crystal	space group	case	functional	remark	result
amorphous oxide with a metal composition of In:Ga:Zn = 1:3:2	-	O atom (neighbours Ga at 1.85 Å (which has 4 O), Ga at 1.89 Å (4 O), Ga at 1.98 Å (5 O), In at 2.49 Å (6 O); 2.43 Å from the defect) at an O vacancy (charge +2; the missing O was bonded to 1 In, 2 Ga and 1 Zn; nearest metals In at 2.0 Å, Ga at 2.3 Å, Zn at 2.4 Å, Ga at 2.4 Å and In at 2.7 Å)	HSE06 ΔSCF on r²SCAN geometries	not checked against measurements; a learned potential made the glass; includes a lasting rearrangement of the glass; without the cell's charged background, about 0.2 eV higher per unit of positive charge	XPS chemical shift ΔE_b of the O 1s level relative to its mean in the defect-free film 0.87 eV
HfO2/SiO2/Si(001)	-	O atom (bonded to 3 Hf at 1.99 to 2.68 Å; 2.5 Å from the defect's centre; 3.3 Å into the amorphous HfO2 from the SiO2/HfO2 interface nearest the channel's upper face) at an O vacancy (charge 0; 1.6 Å into the amorphous HfO2 from the SiO2/HfO2 interface nearest the channel's upper face) in a stack	r²SCAN ΔSCF on HSE06 geometries	atoms' shifts narrowly missed their lab check; one small model of the interface; atoms move off their sites; the defect has rebonded away from its first site; includes this model's interface dipole	O 1s BE shift vs. the mean BE inside defect-free a-SiO2 on the channel's top surface -2.60 eV
amorphous In-Ga-Zn oxide (In:Ga:Zn = 3:1:1)	-	O atom (neighbours Ga at 1.82 Å (which has 4 O), In at 2.08 Å (6 O), In at 2.13 Å (5 O)), defect-free, quenched sample 6	LAK ΔSCF on r²SCAN geometries	not checked against measurements; a learned potential made the glass	XPS chemical shift ΔE_b of the O 1s level relative to its mean in the defect-free film -0.04 eV
amorphous Ga-Zn oxide (Ga:Zn = 1:1)	-	O atom (neighbours Ga at 1.83 Å (which has 4 O), Ga at 1.86 Å (4 O), Zn at 2.03 Å (4 O)), defect-free, quenched sample 6	HSE06 ΔSCF on r²SCAN geometries	not checked against measurements; a learned potential made the glass	XPS chemical shift ΔE_b of the O 1s level relative to its mean in the defect-free film -0.07 eV
amorphous SiO2 on monolayer MoS2	-	O atom (bonded to 2 Si at 1.62 Å with an angle of 129°; 5.3 Å from the defect's centre; 6.3 Å into the amorphous SiO2 from the interface) at an O vacancy (charge 0; 2.7 Å into the amorphous SiO2 from the interface) in a stack	HSE06 ΔSCF on HSE06+D3(BJ) geometries	atoms' shifts narrowly missed their lab check; one small model of the interface	O 1s BE shift vs. the same atom without the defect 0.01 eV
amorphous oxide with a metal composition of In:Ga:Zn = 3:2:1	-	O atom (neighbours Ga at 1.88 Å (which has 4 O), Zn at 1.95 Å (4 O), In at 2.24 Å (5 O); 3.81 Å from the defect) at an O vacancy holding one H (charge -1; as H on metal; the missing O was bonded to 4 In; nearest metals In at 1.9 Å, In at 2.1 Å, In at 2.4 Å, In at 2.9 Å and Ga at 3.5 Å)	LAK ΔSCF on r²SCAN geometries	not checked against measurements; a learned potential made the glass; it may ionize in a larger cell; metals trap two of the electrons, and in HSE06 such forms are almost never as stable as charge +1; without the cell's charged background, about 0.2 eV higher per unit of positive charge	XPS chemical shift ΔE_b of the O 1s level relative to its mean in the defect-free film -0.67 eV
Si0.5Ge0.5(001) channel strained to Si with HfO2/SiO2 as gate dielectric	-	O atom (bonded to 1 Si at 1.66 Å and 1 P at 1.66 Å with an angle of 151°; bonded to the added P; 0.1 Å into the Si0.5Ge0.5 from the Si0.5Ge0.5/SiO2 interface at the channel's upper face) at a Si dangling bond (backed by one Ge, one O and one Si) with P in place of the Si (charge 0; 0.5 Å into the Si0.5Ge0.5 from the Si0.5Ge0.5/SiO2 interface at the channel's upper face) in a stack	HSE06 ΔSCF	atoms' shifts narrowly missed their lab check; one small model of the interface; the alloy is an ordered stand-in	O 1s BE shift vs. the same atom without the defect 0.09 eV
β-gallium oxide	-	beryllium atom occupying a gallium lattice site neighboring a carbon atom occupying an oxygen lattice site (BeGa–CO), charge +1, on the O site with 3 Ga at 1.84 to 1.94 Å and the Ga site with 4 O at 1.84 to 1.87 Å, atom: O with 1 C at 1.28 Å and 1 Ga at 1.97 Å, 1.3 Å from the defect	PBEsol ΔSCF on r²SCAN geometries	such values missed their lab check	ΔE_B(O 1s) relative to the same site in the perfect lattice 2.12 eV; ΔE_B(O 1s) relative to the perfect-crystal O site average 1.90 eV
tetragonal strontium titanate	I4/mcm	nickel atom occupying a titanium lattice site (NiTi), charge 0, atom: O with 1 Ni at 1.91 Å, 1 Ti at 1.97 Å and 4 Sr at 2.67 to 2.77 Å, 1.9 Å from the defect	HSE06 ΔSCF on r²SCAN geometries	such values missed their lab check	ΔE_B(O 1s) relative to the same site in the perfect lattice -0.02 eV; ΔE_B(O 1s) relative to the perfect-crystal O site average -0.03 eV
amorphous In-Ga-Zn oxide (In:Ga:Zn = 4:1:1)	-	O atom (neighbours Ga at 1.88 Å (which has 4 O), Ga at 1.96 Å (4 O), Zn at 2.15 Å (3 O), In at 2.16 Å (5 O); 2.33 Å from the defect) at an O vacancy (charge 0; the missing O was bonded to 2 In, 1 Ga and 1 Zn; nearest metals Zn at 1.7 Å, Ga at 2.0 Å, In at 2.4 Å, In at 2.6 Å and Ga at 3.2 Å)	HSE06 ΔSCF on r²SCAN geometries	not checked against measurements; a learned potential made the glass	XPS chemical shift ΔE_b of the O 1s level relative to its mean in the defect-free film 1.28 eV
m-zirconia	-	lanthanum atom occupying a zirconium lattice site neighboring a titanium atom occupying a zirconium lattice site (LaZr–TiZr), charge -1, atom: O with 1 Ti at 1.81 Å, 1 Zr at 2.16 Å and 1 La at 2.35 Å, 1.8 Å from the defect	r²SCAN ΔSCF	such values missed their lab check	ΔE_B(O 1s) relative to the same site in the perfect lattice -0.12 eV; ΔE_B(O 1s) relative to the perfect-crystal O site average -0.35 eV; O 1s initial-state CLS vs. the equivalent site in defect-free bulk 0.08 eV; screening contribution to the O 1s binding-energy shift with respect to the corresponding site in the pristine crystal -0.20 eV
α-Al2O3	R-3c	Ga on Al's site next to Y on Al's site, charge 0, atom: O with 2 Al at 1.83 to 1.85 Å, 1 Ga at 2.04 Å and 1 Y at 2.28 Å, 2.0 Å from the defect	PBEsol ΔSCF on r²SCAN geometries	such values missed their lab check	O 1s binding energy shift with respect to the pristine bulk -0.50 eV
monoclinic HfO2(001) on amorphous SiO2	-	O atom (bonded to 2 Si at 1.58 to 1.70 Å with an angle of 133°; 3.1 Å from the defect's centre; 2.8 Å into the amorphous SiO2 from the interface) at an O vacancy with added 2 F (charge -2; 0.2 Å into the amorphous SiO2 from the interface) in a stack	r²SCAN ΔSCF on HSE06 geometries	atoms' shifts narrowly missed their lab check; one small model of the interface; atoms move off their sites; includes this model's interface dipole	ΔBE of O 1s (reference: mean line inside monoclinic HfO2, defect absent) -0.60 eV
monoclinic hafnium oxide	-	magnesium atom occupying a hafnium lattice site neighboring a zirconium atom occupying a hafnium lattice site (MgHf–ZrHf), charge 0, atom: O with 1 O at 1.50 Å, 1 Hf at 2.19 Å, 1 Zr at 2.22 Å and 1 Mg at 2.27 Å, 2.2 Å from the defect	r²SCAN ΔSCF	such values missed their lab check	ΔE_B(O 1s) relative to the same site in the perfect lattice 2.41 eV; ΔE_B(O 1s) relative to the perfect-crystal O site average 2.16 eV; O 1s initial-state CLS vs. the equivalent site in defect-free bulk 2.36 eV; screening contribution to the O 1s binding-energy shift with respect to the corresponding site in the pristine crystal 0.05 eV
Pt(111) (clean surface)	-	O atom (bonded to C, and to Pt of the surface) of intact adsorbed acetic acid, areal coverage of 0.94 per square nanometer	RPBE ΔSCF on r²SCAN+rVV10 geometries	not checked against measurements	BE(O 1s) + Φ(adsorbate-free surface) − BE(O 1s, O bonded to C in AcOH gas) -0.78 eV
melt-quenched amorphous InGaZnO4 (quench rate 3 K/ps)	-	O atom (neighbours In at 2.06 Å (which has 5 O), Zn at 2.07 Å (5 O), In at 2.19 Å (6 O), In at 2.55 Å (6 O)), quenched structure 6, no defects	r²SCAN ΔSCF	not checked against measurements; a learned potential made the glass	XPS chemical shift ΔE_b of the O 1s level relative to its mean in the defect-free film -0.68 eV
bare Ge(100), with buckled dimers (p(2×2))	-	O atom (bonded to C) of intact adsorbed CO, coverage 0.78 per nm²	HSE06 ΔSCF on r²SCAN+rVV10 geometries	not checked against measurements; less sure, as electrons probably drifted into a level that the hole pulls down	chemical shift ΔE_b of the oxygen 1s binding energy relative to oxygen bonded to carbon in CO vapour -4.17 eV
monoclinic HfO2(010) between Pt(111) electrodes	-	O atom (bonded to 3 Hf at 1.98 to 2.17 Å; 3.7 Å from the defect's centre; 4.4 Å into the monoclinic HfO2(010) from the electrode's outer plane) at C on O's site (1.3 Å outside the electrode's outer plane) in a stack	LAK ΔSCF on r²SCAN geometries	atoms' shifts narrowly missed their lab check; one small model of the interface; atoms move off their sites	O 1s BE shift vs. the same atom without the defect 0.32 eV
SiO2 on a 4H-SiC(11-20) substrate	-	O atom (bonded to 2 Si at 1.62 to 1.63 Å with an angle of 139°; 3.2 Å from the defect's centre; 3.5 Å into the amorphous SiO2 from the other interface) at interstitial C (charge -1; spin moment 1 μB; 4.5 Å into the amorphous SiO2 from the interface) in a stack	HSE06 ΔSCF	atoms' shifts narrowly missed their lab check; one small model of the interface; the mean of any spin-split line	E_B − ⟨E_B⟩ for O 1s (average taken inside the amorphous SiO2 without the defect) -0.23 eV
Hf0.5Zr0.5O2/SiO2/Si(001)	-	O atom (bonded to 2 Si at 1.59 to 1.67 Å with an angle of 138°; 1.6 Å from the defect's centre; 0.1 Å into the Si from the Si/SiO2 interface at the channel's lower face) at a Si dangling bond (backed by two Si and one O) (charge +1; 1.0 Å into the Si from the Si/SiO2 interface at the channel's lower face) in a stack	HSE06 ΔSCF	atoms' shifts narrowly missed their lab check; one small model of the interface	O 1s BE shift vs. the same atom without the defect 0.72 eV
amorphous oxide with a metal composition of In:Ga:Zn = 1:3:6	-	O atom (neighbours Zn at 1.93 Å (which has 4 O), Zn at 1.97 Å (4 O), Zn at 1.98 Å (3 O), Zn at 2.01 Å (3 O); 1.94 Å from the defect) at an O vacancy with one H 4.2 Å away (charge -1; as H on metal; the missing O was bonded to 1 Ga and 3 Zn; the metals nearest to the vacant site are Zn at 1.4 Å, Zn at 1.4 Å, Zn at 1.6 Å, Zn at 3.4 Å and Zn at 3.4 Å)	HSE06 ΔSCF on r²SCAN geometries	not checked against measurements; a learned potential made the glass; metals trap two of the electrons, and in HSE06 such forms are almost never as stable as charge +1; without the cell's charged background, about 0.2 eV higher per unit of positive charge	XPS chemical shift ΔE_b of the O 1s level relative to its mean in the defect-free film -1.17 eV
4H-SiC	P63mc	O on C's site next to Si on C's site, 4H polytype, charge 0, on the C site with 4 Si at 1.89 Å, atom: O with 2 Si at 1.67 Å, part of the defect	r²SCAN ΔSCF	such values missed their lab check	O 1s BE shift referenced to the oxygen-on-carbon defect with charge +2 -2.81 eV; initial-state contribution to the O 1s core-level shift relative to substitutional O on the C site in charge state +2 -3.39 eV; O 1s XPS shift due to final-state effects (referenced to oxygen substituting for carbon in the +2 charge state) 0.58 eV
amorphous indium-gallium oxide (3:1 In:Ga)	-	O atom (of a hydroxyl; neighbours Ga at 1.97 Å (which has 4 O), In at 2.34 Å (5 O), In at 2.64 Å (6 O); H at 0.986 Å; 0.99 Å from the defect) at an O vacancy holding two H (charge +2; as one H on metal and a hydroxyl; the missing O was bonded to 2 In and 2 Ga; nearest metals Ga at 1.8 Å, In at 2.4 Å, Ga at 2.4 Å, In at 2.4 Å and Ga at 3.4 Å)	LAK ΔSCF on r²SCAN geometries	a learned potential made the glass; without the cell's charged background, about 0.2 eV higher per unit of positive charge	XPS chemical shift ΔE_b of the O 1s level relative to its mean in the defect-free film 2.09 eV
clean c-TaN(100) with a distorted structure	-	O atom (bonded to C; one of 2 alike) of intact adsorbed dicobalt hexacarbonyl tert-butylacetylene, areal coverage of 0.65 per square nanometer	RPBE ΔSCF on r²SCAN+rVV10 geometries	not checked against measurements; the thin slab distorts; the surface is metastable, as it has a lower form; a lower magnetic state wasn't used; partly dissociated, with a bond stretched by over 18%; the slab is probably too thin, so it may be 0.4 eV off; a charge-transfer final state, so the main line may lie higher	ΔE_B(O 1s) + Φ(adsorbate-free surface), relative to gaseous Co2(CO)6(HC≡CtBu), O bonded to C -3.52 eV